r2SCAN+U and HSE06 predicts that Fe3(PO4)2(OH)2 in P21/c has a highest polar longitudinal frequency of 3490 cm-1. DFT (r2SCAN) gives ThPt in Cmcm a superconducting temperature at other mu star (0.10) of 0.14 K and a superconducting temperature at other mu star (0.16) of 0.00 K. r2SCAN+U predicts that chromium vanadium oxide (CrVO3) in R-3 has an isochoric specific heat at 298 K of 0.599 J/(g K). r2SCAN+U predicts that hexagonal LiMnBO3 (for T = 300 K) has a frequency below which heat is carried (50%) of 75 cm-1 and a frequency below which heat is carried (90%) of 205 cm-1. DFT (r2SCAN) gives kagome Fe3Sn2 a mean on site force constant (Fe) of 114 N/m and a mean on site force constant (Sn) of 134 N/m. r2SCAN+U predicts that Li4FeSbO6 in C2 (at 300 K) has a lattice thermal conductivity within one 100 nm grain (a) of 2.5 W/(m K), a lattice thermal conductivity within one 100 nm grain (b) of 2.2 W/(m K) and a lattice thermal conductivity within one 100 nm grain (c) of 1.9 W/(m K). r2SCAN+U and HSE06 predicts that cerium zirconium fluoride (CeZrF7) in P21 (remark: signs depend on the cell's orientation) has a piezoelectric strain coefficient (d34) of -0.9 pC/N and a piezoelectric strain coefficient (d36) of 1.1 pC/N. DFT (r2SCAN) gives Cd2Zn2TeSe3 in C2 a powder d of 29.1 pm/V, a largest d with pump and harmonic polarised alike of 42.9 pm/V and a Miller ratio of 0.145 pm/V. hybrid DFT (HSE06) predicts that K2Hg2(SO3)Cl4 in P21/m has an electronic permittivity of 3.06, a refractive index of 1.75, a birefringence of 0.131, a reflectance below the gap of 0.074 and an electronic polarisability of 26.9 Å³ per formula unit. HSE06+SOC predicts that platinum germanide (Pt3Ge) in I4/mcm has a undoped Seebeck coefficient (a, 300 K) of 57 μV/K, a undoped Seebeck coefficient (a, 600 K) of 32 μV/K, a undoped Seebeck coefficient (a, 900 K) of 14 μV/K, a undoped Seebeck coefficient (c, 300 K) of 40 μV/K, a undoped Seebeck coefficient (c, 600 K) of 44 μV/K and a undoped Seebeck coefficient (c, 900 K) of 40 μV/K. HSE06+SOC predicts that hole transport in magnesium hafnium oxide (MgHfO3) in R-3 has a Seebeck coefficient at 300 K (doping 1e+18 per cm³) of 835 μV/K, a Seebeck coefficient at 300 K (doping 1e+19 per cm³) of 637 μV/K, a Seebeck coefficient at 300 K (doping 1e+20 per cm³) of 438 μV/K and a Seebeck coefficient at 300 K (doping 1e+21 per cm³) of 239 μV/K. hybrid DFT (HSE06) gives CsH3P2O6 in P-1 an electronic permittivity of 2.35, a refractive index of 1.53, a birefringence of 0.027, a reflectance below the gap of 0.044 and an electronic polarisability of 12.7 Å³ per formula unit. DFT (r2SCAN) gives Ba5(AsO4)3Cl apatite a highest phonon frequency of 854 cm-1, a highest longitudinal phonon frequency at gamma of 854 cm-1, a mean phonon frequency of 313 cm-1, a Debye temperature of the mean phonon frequency of 601 K, a widest phonon gap of 346 cm-1 and a zero point energy of 58.3 meV/atom. DFT (r2SCAN) predicts that bismuth magnesium oxide (BiMgO3) in R-3 has a mean longitudinal polar phonon of 54 meV. r2SCAN+SOC gives electron carriers in strontium scandium oxide (Sr3Sc4O9) in R3 a Seebeck coefficient at 300 K (doping 1e+18 per cm³) of -628 μV/K, a Seebeck coefficient at 300 K (doping 1e+19 per cm³) of -434 μV/K, a Seebeck coefficient at 300 K (doping 1e+20 per cm³) of -263 μV/K and a Seebeck coefficient at 300 K (doping 1e+21 per cm³) of -124 μV/K. DFT (r2SCAN) predicts that calcium titanium oxide (CaTi4O9) in P4/n (for T = 300 K) has a lattice thermal conductivity (a) of 6.2 W/(m K), a lattice thermal conductivity (b) of 6.2 W/(m K) and a lattice thermal conductivity (c) of 4.1 W/(m K). DFT (r2SCAN) gives CaZrGeO5 in P-1 an electron Frohlich coupling of 2.28, an electron polaron binding of 166 meV, an electron polaron mass of 0.89 m_e and a mean longitudinal polar phonon of 71 meV. HSE06+SOC gives strontium palladium platinum oxide (SrPdPt2O6) in Cmmm a undoped conductivity over relaxation time (a, 900 K) of 0.00028 ×10¹⁸ per Ω m s, a undoped conductivity over relaxation time (b, 900 K) of 0.00025 ×10¹⁸ per Ω m s and a undoped conductivity over relaxation time (c, 900 K) of 0.00063 ×10¹⁸ per Ω m s. hybrid DFT (HSE06) gives SnICl in Pnma an electronic permittivity of 5.86, a refractive index of 2.42, a birefringence of 0.354, a reflectance below the gap of 0.173 and an electronic polarisability of 14.0 Å³ per formula unit. HSE06+SOC gives electron carriers in MgGe2Se3 in Immm a highest power factor over relaxation time (300 K) of 32 ×10¹⁰ W/(m K² s), a highest power factor over relaxation time (600 K) of 93 ×10¹⁰ W/(m K² s) and a highest power factor over relaxation time (900 K) of 160 ×10¹⁰ W/(m K² s). DFT (r2SCAN) gives scandium selenide (Sc2Se3) in Fddd a band gap's slope at 300 K (by vibrations at a fixed lattice) of -0.11 meV/K, a band gap's zero point shift (by vibrations at a fixed lattice) of -69 meV and a band gap's shift at 300 K (by vibrations at a fixed lattice) of -83 meV. r2SCAN+rVV10 predicts that Cd5TeSe4 in P3m1 (at 300 K) has a frequency below which heat is carried (50%) of 28 cm-1 and a frequency below which heat is carried (90%) of 79 cm-1. DFT (r2SCAN) gives Ba3Ho4O9 in R32 a strongest infrared line of 244 cm-1, a strongest infrared line's intensity of 3249 km/mol, a total infrared intensity of 12501 km/mol and a highest polar longitudinal frequency of 679 cm-1. DFT (r2SCAN) predicts that perovskite CaSnO3 has a vibrational free energy (50 K) of 63 meV/atom, a vibrational free energy (100 K) of 61 meV/atom, a vibrational free energy (200 K) of 53 meV/atom, a vibrational free energy (298 K) of 36 meV/atom, a vibrational free energy (600 K) of -51 meV/atom and a vibrational free energy (1000 K) of -222 meV/atom. r2SCAN+SOC gives PdGeSeS2 in C2/m (remark: The undoped crystal's own electrons and holes change the coefficient by 10 μV/K or more up to 10¹⁸ per cm³ at 900 K, and the second set's often at heavier doping and lower temperature too. Those values hang on the gap, and on giving electrons and holes the same relaxation time. r2SCAN usually makes a gap too narrow. HSE06 gives these bands a gap of 2.03 eV) a undoped carriers of each sign (600 K) of 5.3e+14 per cm³ and a undoped carriers of each sign (900 K) of 7.6e+16 per cm³. r2SCAN+SOC predicts that Sr3Te2S in P-3m1 has a undoped conductivity over relaxation time (a, 900 K) of 0.00011 ×10¹⁸ per Ω m s and a undoped conductivity over relaxation time (c, 900 K) of 7.2e-05 ×10¹⁸ per Ω m s. DFT (r2SCAN) gives scandium zirconium oxide (Sc3ZrO6) in P21/m (for T = 600 K) a cubic forces at classical thermal displacements percent of harmonic of 19, a four phonon percent of heat carrying phonons scattering of 6 and a tunnelling percent of conductivity of 18. DFT (r2SCAN) gives cubic Ti2C a volume of 13.3 Å³/atom. DFT (r2SCAN) gives zirconium aluminum carbide (Zr2Al4C5) in R-3m a phonon energy below which half of the resistivity at 77 K lies of 20 meV. r2SCAN+SOC predicts that Cs2In3 in I4/mmm (remark: The undoped crystal's own electrons and holes change the coefficient by 10 μV/K or more up to 10²⁰ per cm³ at 300 K, up to 10²⁰ at 600 K and up to 10²⁰ at 900 K, and the second set's often at heavier doping and lower temperature too. Those values, of which some even have their sign reversed, hang on the gap, and on giving electrons and holes the same relaxation time. r2SCAN can close a real gap. HSE06 gives these bands a gap of 0.16 eV) has a undoped Seebeck coefficient with scattering by density of states (300 K) of -101 μV/K, a undoped Seebeck coefficient with scattering by density of states (600 K) of -78 μV/K and a undoped Seebeck coefficient with scattering by density of states (900 K) of -65 μV/K. HSE06+SOC predicts that electron carriers in bertrandite Be4Si2O7(OH)2 has a Seebeck coefficient at 600 K (doping 1e+18 per cm³) of -499 μV/K, a Seebeck coefficient at 600 K (doping 1e+19 per cm³) of -304 μV/K and a Seebeck coefficient at 600 K (doping 1e+20 per cm³) of -128 μV/K. DFT (r2SCAN) gives langasite-type Sr3Ga3NbSi2O14 a strongest Raman line of 548 cm-1, a strongest Raman line percent of area of 20, a strongest Raman line efficiency of 43 ×10⁻⁹ per cm per sr, a total Raman efficiency of 220 ×10⁻⁹ per cm per sr and a mean electronic permittivity of 3.30.